{"formula": "Ni4SiGe3", "sg": "Pm", "case": "+2.4% biaxial strain in the (010) plane, other dimensions held", "xc": "PBE", "mean nearest-neighbour distance [angstrom]": 2.368, "minimum distance from Si to its nearest neighbors [angstrom]": 2.304, "longest Si bond length in the first coordination shell [angstrom]": 2.494}
{"formula": "PdCo6", "sg": "C2/m", "case": "-1% biaxial strain in the (100) plane", "xc": "PET-OMat-S (machine-learned potential)", "volume per atom [Å³ per atom]": 11.5}
{"formula": "NbTaP2", "sg": "R-3m", "xc": "WC", "remark": "doubtful", "Fermi-surface average of vF [10⁵ m/s]": 5.860}
{"formula": "Cu3Ni2Co", "sg": "Cm", "xc": "PET-OMat-S (machine-learned potential)", "softest optical mode frequency at q = 0 (negative if unstable) [cm^-1]": 104.4}
{"formula": "SnHf2Ca2Cl5", "sg": "Immm", "xc": "PET-OMat-S (machine-learned potential)", "remark": "without LO-TO splitting", "highest optical phonon frequency at Γ [cm^-1]": 226}
{"formula": "Cr2LaKO6", "sg": "P4/mmm", "xc": "r2SCAN", "theoretical band-gap energy [eV]": 0.00}
{"formula": "AlGaSb2", "sg": "R3m", "case": "-2.25% uniaxial strain along [0001], other dimensions held", "xc": "LDA", "strain energy per atom [meV per atom]": 5.097, "uniaxial stress (tension positive) [GPa]": -2.623}
{"formula": "In3Ga", "sg": "Cmmm", "xc": "LDA", "near-Fermi-level density of states (DOS, window half-width ≈ 0.2 eV) [states/eV per atom]": 0.407}